Simulation summary

Crystal; Symmetry; Functional; ε(0)
Be2Br6Cd; Pmm2, orthorhombic; r2SCAN+rVV10; 6